Formula  System  Theory  Remark  Result
pristine AlN(10-10)  C atom (in C2H6N; bonded to 3 H and N; C-N 1.46 Å) of the adsorbed product of the step Ti(NMe2)4 → Ti(NMe2)3* + NMe2*, adsorbed at a surface density of 1.08 × 10¹⁴ per cm²  PBEsol ΔSCF on r²SCAN+rVV10 geometries  not checked against measurements; the product may have lower forms  carbon 1s core-level binding-energy shift relative to C bonded to 3 H and N in gaseous Ti[N(CH3)2]4, mean of 8 atoms of this kind -0.86 eV
bare Cu(111)  C atom (bonded to H and 2 C, and to Cu of the surface; one of 2 alike) of intact adsorbed tricarbonyl(1,3-cyclohexadiene)ruthenium, coverage 1.14 per nm²  r²SCAN ΔSCF on r²SCAN+rVV10 geometries  not checked against measurements; partly dissociated, with a bond stretched by over 18%; at best metastable, as a reacted form is lower  core-level C 1s binding-energy shift (relative to C bonded to H, 2 C and Ru in gaseous Ru(chd)(CO)3, a mean over 2 such atoms, after adding the adsorbate-free surface's work function) -1.92 eV; initial-state part of the C 1s shift (relative to C bonded to H, 2 C and Ru in gaseous Ru(chd)(CO)3, a mean over 2 such atoms, after adding the adsorbate-free surface's work function) 0.66 eV; final-state (screening) part of the C 1s shift (relative to C bonded to H, 2 C and Ru in gaseous Ru(chd)(CO)3, a mean over 2 such atoms, after adding the adsorbate-free surface's work function) -2.58 eV
bixbyite-phase Y$_2$O$_3$(111) after hydroxylation, with 3.1 OH/nm² in bridging positions  C atom (in C2H6Al; bonded to 3 H and Al; C-Al 1.97 Å) of the adsorbed product of the step O-H* + AlMe3 → O-AlMe2* + CH4, adsorbed at a surface density of 0.52 × 10¹⁴ per cm²  PBEsol ΔSCF on r²SCAN+rVV10 geometries  not checked against measurements; the product may have lower forms  C 1s core-level shift (CLS) referenced to C coordinated by 3 H and Al in the free AlMe3 molecule -2.47 eV
hydroxylated hexagonal La2O3(0001), with 10.0 OH per nm²  C atom (in C6H16N2Zr; bonded to 3 H and C; one of 2 alike) of the adsorbed product of the step O-H* + O-Zr(NEtMe)3* → (O)2Zr(NEtMe)2* + HNEtMe (earlier: Zr(NEtMe)4 binds at O-H and loses NEtMe as HNEtMe), coverage 0.83 per nm²  HSE06 ΔSCF on r²SCAN+rVV10 geometries  not checked against measurements; one of several forms of this termination; the surface is metastable, as it has a lower form; the product may have lower forms; a little less sure, as it converged slowly  C 1s core-level shift (CLS) relative to C bonded to 3 H and C in gas-phase Zr(NEtMe)4 -1.50 eV